Computed values

| crystal | functional | remark | G_ads (harmonic), 10 Pa, 200 °C [eV] | G_ads (harmonic), 10 Pa, 300 °C [eV] | G_ads (harmonic), 10 Pa, 400 °C [eV] |
|---|---|---|---|---|---|
| Al(CH3)I2 adspecies on the Al termination of Al3Ti(110) | r2SCAN+rVV10//rev-vdW-DF2 | the same calculation in rev-vdW-DF2 missed its lab check on binding energies; some starts fell apart, so it may be short-lived | -0.73 | -0.46 | -0.19 |